We ran optB88-vdW on the (0 0 1) facet of TiZrGe [I4/mmm] (7.4 Å thick layer) and found that its calculated band gap is 0.00 eV. When a neutral Co vacancy in CoTeS2 [R-3m] (28-atom cell) is calculated with GGA-PBEsol, the density of states within about 0.4 eV of the Fermi level is 0.522 states/eV per atom. When Cu8Li3Zn3 [C2/m] is calculated with GGA-PBEsol, the formation energy is -0.08 eV per atom. When the Ga_Zn defect in ZnYCsTe3 [Cmcm] (1 out of 6) is calculated with HSE06 hybrid DFT (remark: doubtful: a missing or small moment may come from starting with too little spin, or none), the calculated widest gap near the Fermi level is 1.606 eV and the calculated gap between filled and empty levels is 0.000 eV. When NiNb3 [Pm-3n] is calculated with optB88-vdW, the density of states within about 0.4 eV of the Fermi level is 1.153 states/eV per atom. When the Cd_Bi defect in eulytine (bismuth orthosilicate) (1 out of 8) is calculated with r2SCAN+D3(BJ), the net spin moment of the cell is 1 μB and the largest spin moment on one atom is 0.069 μB. When Ga2Co3Mn [Cmmm] is calculated with GGA-PBEsol (remark: without LO-TO splitting), the highest zone-center phonon is 285 cm⁻¹. When the Mn_V defect in a sheet of VTe4 (1 out of 4) is calculated with HSE06 hybrid DFT (remark: doubtful: the moment doesn't fit the electron count, so bands are partly filled on this k-mesh), the calculated gap between filled and empty levels is 0.000 eV, the net spin moment of the cell is 7 μB and the largest spin moment on one atom is 4.486 μB. When the (10-10) facet of AlCo3Sc2 [P6_3/mmc] (13.0 Å thick layer) is calculated with HSE06 hybrid DFT, the calculated band gap is 0.00 eV. We ran r2SCAN+SOC on Mg substituting for Zn in BaSr2Zn [C2/m] (1 in 8) (remark: doubtful: it includes the strain energy of another functional's geometry) and found that its substitution energy is 0.38 eV. We ran GGA-PBEsol on the (1 0 0) facet of In2Te [Cmcm] (8.7 Å thick layer) and found that its density of states within about 0.2 eV of the Fermi level is 0.343 states/eV per atom. We ran BEEF-vdW on the (1 0 0) facet of SnCuPt4 [C2/m] (6.6 Å thick layer) (remark: doubtful: it includes the strain energy of another functional's geometry) and found that its surface energy is 1.26 J/m². When F substituting for O (4-fold site) in Na4MoN2O2 [P-1] (1 in 8) is calculated with HSE06 hybrid DFT, the calculated widest gap near the Fermi level is 1.616 eV, the calculated gap between filled and empty levels is 1.616 eV and the net spin moment of the cell is 1 μB. When the Ag_Pt defect in PdPt2Si4 [R-3m] (1 out of 8) is calculated with r2SCAN+SOC (remark: doubtful: it includes the strain energy of another functional's geometry), the substitution energy is 2.90 eV. We ran PET-OMAD-S (machine-learned potential) on TlHClBr [Cm] and found that its formation energy is -0.70 eV per atom. We ran GGA-PBEsol on the Ca_Nb defect (3-fold site) in Nb4Ba5O15 [P-3m1] (1 out of 4) and found that its calculated gap between filled and empty levels is 0.582 eV. When the Al_Cu defect in infinite-layer CuSrO2 (12.5% Al doping) is calculated with r2SCAN meta-GGA, the density of states within about 0.4 eV of the Fermi level is 0.157 states/eV per atom. We ran HISS+SOC on the (11-20) facet of Zn2CdSe2Te [P3m1] (6.3 Å thick layer) and found that its calculated smallest direct gap is 2.806 eV. We ran HSEsol on a nanosheet of InSbSeTe2 [R-3m] (number of layers: 1) (remark: doubtful) and found that its ionization energy is 5.74 eV. We ran r2SCAN-L on Al4Ga2P5Se [Cm] (near configuration) (remark: doubtful: it includes the strain energy of another functional's geometry) and found that its interaction energy of the pair (negative for attraction) is 0.162 eV. When the neutral V_S defect (site 1 of 4) in Sn4GeS4Se6 [P3m1] (45-atom supercell) is calculated with HSE06+D3(BJ) (remark: doubtful: the cell, or its vacuum, may be too small for this result), the calculated widest gap near the Fermi level is 0.972 eV and the calculated gap between filled and empty levels is 0.972 eV. We ran HISS on the C_S defect in indium(II) sulfide (InS) [Pnnm] (6.25% C doping) and found that its calculated gap between filled and empty levels is 1.493 eV. When the Sn_S defect in CuCNS [P6_3mc] (1 out of 8) is calculated with r2SCAN+D3(BJ)-ATM (remark: doubtful), the net spin moment of the cell is 0.250 μB and the largest spin moment on one atom is 0.025 μB. We ran r2SCAN meta-GGA on the (0 0 1) facet of CuCd2P2O8 [P-1] (13.0 Å thick layer) and found that its ionization energy is 6.68 eV.